Compound & Space group & Theory & Calculated band gap [eV] \\
\hline
LaAg2Ga3 & P6/mmm & r2SCAN & 0.0 \\
triclinic calcium niobium oxide (CaNbO$_{4}$) & P$\bar{1}$ & DD-r2SCANH with spin-orbit coupling & 5.9 \\
K2NiF4-type Ba$_{2}$ZrO$_{4}$ & - & HSE06 & 4.6 \\
CuIn2AsTe2 & I-4m2 & HSE06+D3 & 0.8 \\